First-principles data

compound, symmetry, case, theory, remark, result, experimental value
In2Ga3P4Sb, #8, uniaxial [010] strain of -2.4%, hybrid DFT (HSE06), -, calculated minimum vertical band gap 1.348 eV, -
Cu3AsTe4, I-42m, +4.5% shear strain between [110] and [001], hybrid DFT (HSE06), -, calculated E_gap 0.00 eV, -
tetragonal yttrium dicarbide, -, +5.4% shear deformation between [100] and [001], hybrid DFT (HSE06), -, D(E) averaged from about 0.2 eV below to about 0.2 eV above E_F 0.220 states/eV per atom; average Fermi velocity 10.49 10⁵ m/s; strain-induced change in total energy 2.553 meV/atom; shearing stress (τ) 1.062 GPa, -
AlNi, #12, "biaxial ε_∥ = +3%, (001) plane", DFT (r2SCAN), -, calculated E_gap 0.00 eV, "unstrained AlNi (CsCl structure, Pm-3m): band gap = 0 eV (metallic, no gap)"
Y6AsBi3Sb2, C2, "+3% uniaxial strain along [100], other dimensions held", vdW-DF-C09, -, D(E) averaged from about 0.4 eV below to about 0.4 eV above E_F 0.175 states/eV per atom, -
Mg3Sc2O6, R3m, -, hybrid DFT (HSE06), -, cell volume per atom 12.2 Å3/atom, -
α-boron, -, "biaxial ε_∥ = +2.4%, (11-20) plane", DFT (LDA), -, electron effective mass m* 0.67 m_0, "unstrained B (β-rhombohedral, R-3m): electron mass = 4.5 m_e"
PtIrCu2Al6, #156, -, MACE-MPA-0 (machine-learned potential), -, Hill-averaged shear modulus G_H 69.30 GPa; VRH Young's modulus 177.5 GPa; elastic stiffness coefficient c11 213.8 GPa; elastic stiffness coefficient c12 85.24 GPa; elastic stiffness coefficient c13 82.62 GPa; elastic stiffness coefficient c33 297.2 GPa, -
Ir2HgGa, #225, -, DFT (r2SCAN), doubtful, D(E) averaged from about 0.4 eV below to about 0.4 eV above E_F 0.371 states/eV per atom, -
AlBiTe, #62, -, DFT (r2SCAN), -, median ħω of optical transitions 3.620 eV, -
Fe3Co3Ni, #107, "biaxial ε_∥ = -1.2%, (110) plane", DFT (r2SCAN), -, out-of-plane strain ε_⊥ for the (110) orientation 2.006 %, -
wolframite-type nickel molybdate, #13, at 10 gigapascals, DFT-PBEsol, -, cell volume per atom 9.7 Å3/atom, -
Ge3Si3N8, #146, "under biaxial strain of +1.5% in the (0001) plane, other dimensions fixed", evGW0@r²SCAN, -, calculated minimum vertical band gap 4.778 eV, -
C20H14N2O8, #2, -, r²SCAN+D4, -, calculated E_gap 1.14 eV, -
Y2MnNi4As3, #115, -, mBEEF, doubtful: it includes the strain energy of another functional's geometry, E_form -0.84 eV per atom, -
TiAuB, #164, -, DFT (LDA), -, D(E) averaged from about 0.2 eV below to about 0.2 eV above E_F 0.425 states/eV per atom, -
PbMg4Se2Te3, #119, -, DFT-PBEsol, -, electron effective mass m* 0.73 m_0, -
C6H15Cl3CuN2O, Pna21, at 0.5 GPa, DFT (LDA), "doubtful: the run may have ended in a false, metastable or unconverged electronic or spin state", maximum site-projected spin moment 0.000 μ_B, -
MgSnH6, P312, -, r²SCAN+D3(BJ), -, cell volume per atom 10.2 Å3/atom, -
Gd3Ag3Si2Ge, #189, -, hybrid DFT (HSE06), -, cell volume per atom 20.9 Å3/atom, -
wurtzite magnesium telluride, #186, "uniaxially strained by -4.5% along [11-20], zero transverse strain", hybrid DFT (HSE06), -, electron effective mass m* 0.18 m_0, -
Cs2AgCuBr6, #139, "biaxial ε_∥ = +3%, (001) plane", DFT (r2SCAN), -, out-of-plane strain ε_⊥ for the (001) orientation -1.238 %, -
InSb2Se4, #8, Cm ordered phase, rev-vdW-DF2, -, volumetric mass density 6.017 g cm⁻³; mean nearest-neighbour (NN) spacing 2.829 Å; lattice parameter a 25.57 Å; length of lattice vector b 4.112 Å; lattice parameter c 7.109 Å; angle β between the conventional lattice vectors a and c 95.24 °, -
CoPtNi4, #6, -, hybrid DFT (HSE06), -, calculated E_gap 0.00 eV, -